compound  space group  system  functional  remark  result
TiSe2O6  R3  Bi substituting for Ti, 1 in 4  optB86b-vdW  doubtful: it includes the strain energy of another functional's geometry  substitution energy E_sub 6.22 eV
SrTaIr2Al  I-4m2  -  LDA  -  density of states within about 0.4 eV of the Fermi energy 0.744 states/eV per atom
IrAu2Zn5  I4/mmm  (100)-oriented surface, 10.0 Å film  HSE06  doubtful: it includes the strain energy of another functional's geometry  surface energy per unit area 1.17 J/m2
Ba3ScRu2O9  P-3m1  -  r2SCAN  -  density of states within about 0.4 eV of the Fermi energy 0.466 states/eV per atom; maximum local spin moment 1.300 Bohr magnetons
Sc4Pt2PdAg  R-3m  neutral Pt-on-Pd antisite, 32-atom cell  r²SCAN+rVV10  -  density of states within about 0.4 eV of the Fermi energy 0.630 states/eV per atom
GaSiO3  P-31m  (11-20)-oriented surface, 4.7 Å film  HSEsol  doubtful: the cells may differ in a second way, such as a distortion that only some of them made, so their differences needn't come from the stated change  ionization potential (IP) 7.92 eV
GaBiS2  R-3m  -  PBE0  -  calculated energy gap 0.40 eV
Ti6Ge2Si  P31m  neutral Ti-on-Ge antisite, 54-atom cell, from the pure elements  LDA  doubtful: it includes the strain energy of another functional's geometry  defect formation energy 3.10 eV
Ag4In  R-3m  (10-11)-oriented surface, 7.7 Å film  r2SCAN  -  vacuum work function 4.03 eV
Ta2Co  I4/mcm  -  PBEsol  -  density of states within about 0.4 eV of the Fermi energy 0.913 states/eV per atom
Y4IrIn  F-43m  Pd replacing Ir (Pd_Ir), 1 in 4  MS-B86bl  doubtful: it includes the strain energy of another functional's geometry  substitution energy E_sub 0.02 eV
NbCu2  P6/mmm  (11-20)-oriented surface, 10.6 Å film  HSE12s+SOC  -  vacuum work function 4.61 eV
chalcopyrite CuBSe2  I-42d  (110) surface, 9.3 Å film  HISS  -  calculated minimum direct band gap 2.684 eV
Ta2NbMoCo2  Fmm2  -  HSE06  -  density of states within about 0.4 eV of the Fermi energy 0.634 states/eV per atom
ZrTi4Ir  C2/m  -  PET-OMat-S (machine-learned potential)  -  B0 122 GPa
Pb6SnS7  Immm  neutral Cu interstitial (Cu_i), 28-atom cell, from the pure elements  SCAN  doubtful: it includes the strain energy of another functional's geometry  defect formation energy 1.15 eV